First-principles data

| Compound | Case | Theory | Remark | Co 2p3/2 BE (vs. EF, one-point calibration to experiment) [eV] |
|---|---|---|---|---|
| bare Co(0001) | surface Co atom (bonded to H and 9 Co; level with the adsorbate-free surface's top heavy atom; one of 2 alike) beside the adsorbed product of the step NH3 → NH2* + H* (NH3 dissociates at a bond to H), coverage 1.19 per nm² | PBEsol ΔSCF on r2SCAN+rVV10 geometries | its calibration, in a metal, may not carry over; the product may have lower forms; about the mean of a spin-split line | 778.18 |